Within r2SCAN+SOC, orthorhombic Hf-Zr-Sn compound HfZrSn (Pnma) (remark: doubtful: it includes the strain energy of another functional's geometry) is found to have a formation energy of -0.4 eV/atom.
tetragonal CaAuCuGe2 (calcium gold copper germanide) (I-4m2) was studied in r2SCAN+SOC (remark: doubtful: it includes the strain energy of another functional's geometry), where its formation energy equals -0.4 eV/atom.
Within DFT-HSE06, orthorhombic Rh-Pd compound Rh4Pd (Immm) (remark: doubtful: it includes the strain energy of another functional's geometry) is found to have a formation energy of 0.1 eV/atom.
Within r2SCAN+D3(BJ), monoclinic Ta2Nb2SeS11 (Pm) is found to have a formation energy of -1.0 eV/atom.
orthorhombic Ru-Co-Rh-Al compound RuCo2Rh3Al6 (Pmm2) was studied in BLYP (remark: doubtful: it includes the strain energy of another functional's geometry), where its formation energy equals -0.8 eV/atom.
Within DFT-PBEsol, orthorhombic In3Al2P2As3 (Imm2) is found to have a formation energy of -0.3 eV/atom.
Within BLYP, orthorhombic ZrMoSi (zirconium molybdenum silicide) (Pnma) (remark: doubtful: it includes the strain energy of another functional's geometry) is found to have a formation energy of -0.5 eV/atom.
Within SevenNet-l3i5 (machine-learned potential), monoclinic InBiS2 (indium bismuth sulfide) (C2/m) is found to have a formation energy of -0.4 eV/atom.
Within WC, Au4Ag5In (C2/m) (remark: doubtful: it includes the strain energy of another functional's geometry) is found to have a formation energy of -0.1 eV/atom.
Within DFT-PBEsol, orthorhombic Ni8Zn5HgGe2 (nickel zinc mercury germanide) (Cmmm) is found to have a formation energy of -0.2 eV/atom.
Mg4Ir2GeSi (P-6m2) was studied in DFT-HSE06 (remark: doubtful: it includes the strain energy of another functional's geometry), where its formation energy equals -0.6 eV/atom.
Within DFT (LDA), Zr2ZnSi (Amm2) (remark: doubtful: it includes the strain energy of another functional's geometry) is found to have a formation energy of -0.7 eV/atom.
Within DFT (LDA), monoclinic TlHfS2F (P2_1/m) (remark: doubtful: it includes the strain energy of another functional's geometry) is found to have a formation energy of -1.8 eV/atom.
monoclinic OsBiSe (osmium bismuth selenide) (P2_1/c) was studied in LAK (remark: doubtful: it includes the strain energy of another functional's geometry), where its formation energy equals 0.1 eV/atom.
Within DFT-HSE06, In5AlAs4P2 (P1) is found to have a formation energy of -0.4 eV/atom.
cubic Mg-Rh-Au compound Mg2RhAu (Fm-3m) was studied in r2SCAN+SOC, where its formation energy equals -0.6 eV/atom.